Computed values

Task: estimate the TM result for monoclinic Os2O2BrCl3 (C2) (remark: doubtful: it includes the strain energy of another functional's geometry).
Answer: energy of formation -0.65 eV per atom

Q: What does TASK give for tetragonal LiCd2GaSe4 (I-42m)?
A: The hole mass (harmonic mean over directions) is 0.472 m_e.

Q: What does HSE06 hybrid DFT give for the neutral point defect Vac_O (next to 2 Ti) in orthorhombic Ba3ZrTi2O9 (Amm2) (30-atom simulation cell)?
A: The calculated widest gap near the Fermi level is 3.113 eV and the calculated gap between filled and empty levels is 0.436 eV.

Q: What does PET-OMat-S (machine-learned potential) give for tetragonal ZrMoN (P4/nmm)?
A: The volume is 13.6 Å³ per atom.

Task: estimate the r²SCAN+rVV10 result for the neutral point defect Vac_O in CuCo2O4 spinel (28-atom supercell, elemental reference states) (remark: doubtful: it includes the strain energy of another functional's geometry).
Answer: defect formation energy 3.91 eV

Q: What does MACE-MPA-0 (machine-learned potential) give for monoclinic Nb2CoSi2 (C2/m)?
A: The bulk modulus is 232 GPa.

Task: estimate the DFT-LDA result for the neutral point defect Vac_Cu in monoclinic Au4Cu (C2/m) (30-atom supercell, Au-rich conditions) (remark: doubtful: it includes the strain energy of another functional's geometry).
Answer: defect formation energy 1.23 eV

Task: estimate the r2SCAN meta-GGA result for a neutral Y vacancy in Y2CrAgC (P4/mmm) (30-atom cell).
Answer: density of states within about 0.4 eV of the Fermi level 0.497 states/eV per atom, spin polarisation near the Fermi level -9.99 %, net spin moment of the cell 16.3 μB and largest spin moment on one atom 2.547 μB